Calculations on the (101) surface plane of CuBaSbF in #129 with r2SCAN+rVV10 yield a surface energy per unit area of 0.7 J/m2.